Computed values

1. Nb3Ir4Zn in P4/mmm: r2SCAN+D3(BJ)-ATM mean atomic volume 15.2 Å^3/atom